Computed values

uncovered (110) face of tantalum, C atom (in C10H8Mg; bonded to H and 2 C, and to Ta of the surface; one of 2 alike) of reacted MgCp2 (split into C10H8Mg (on Ta) and 2 × H (on Ta)), coverage 0.81 per nm² | PBEsol ΔSCF on r2SCAN+rVV10 geometries (remark: not checked against measurements; other products may be lower) | core-level C 1s binding-energy shift (relative to C bonded to H, 2 C and Mg in gaseous MgCp2, after adding the adsorbate-free surface's work function) -1.17 eV
hydroxylated monoclinic HfO2(001), with 7.6 bridging OH per nm², C atom (in C9H17N2Zr; bonded to H, 2 C and Zr; one of 5 alike) of the adsorbed product of the step O-H* + ZrCp(NMe2)3 → O-Zr(C5H5)(NMe2)2* + HNMe2, coverage 0.95 per nm² | r2SCAN ΔSCF on r2SCAN+rVV10 geometries (remark: not checked against measurements; the product may have lower forms) | core-level C 1s binding-energy shift relative to C bonded to H, 2 C and Zr in gaseous ZrCp(NMe2)3 -0.04 eV | initial-state part of the C 1s shift (relative to C bonded to H, 2 C and Zr in gaseous ZrCp(NMe2)3) 0.91 eV | final-state (screening) part of the C 1s shift (relative to C bonded to H, 2 C and Zr in gaseous ZrCp(NMe2)3) -0.95 eV
(2×1)-reconstructed Si(100) surface with each dimer atom capped by one F, C atom (bonded to 3 H and N; C-N 1.45 Å; one of 4 alike) of intact adsorbed ZrCp(NMe2)3, coverage 0.85 per nm² | r2SCAN ΔSCF on r2SCAN+rVV10 geometries (remark: not checked against measurements; at best metastable, as a reacted form is lower) | ΔEB(C 1s) vs. gas-phase CpZr[N(CH3)2]3 (C bonded to 3 H and N) 0.65 eV | initial-state part of the C 1s shift (relative to C bonded to 3 H and N in gaseous ZrCp(NMe2)3) 1.60 eV | core-hole screening (final-state) term of the C 1s binding energy shift w.r.t. C with 3 H and one N neighbors in gas-phase CpZr(NMe2)3 -0.95 eV
clean NiSi(010) (Pnma setting, b the shortest axis), C atom (bonded to 3 H and N; one of 8 alike) of intact adsorbed Zr(NMe2)4, coverage 0.44 per nm² | r2SCAN ΔSCF on r2SCAN+rVV10 geometries (remark: not checked against measurements; the thin slab distorts; the surface is metastable, as it has a lower form; partly dissociated, with a bond stretched by over 18%; a charge-transfer final state, so the main line may lie higher) | core-level C 1s binding-energy shift (relative to C bonded to 3 H and N in gaseous Zr(NMe2)4, a mean over 8 such atoms, after adding the adsorbate-free surface's work function) -0.23 eV | final-state (screening) part of the C 1s shift (relative to C bonded to 3 H and N in gaseous Zr(NMe2)4, a mean over 8 such atoms, after adding the adsorbate-free surface's work function) -1.55 eV